{"formula": "LaLuTaNbO8", "sg": "P2", "xc": "GGA-PBEsol", "remark": "doubtful", "electron band mass [m₀]": 2.29}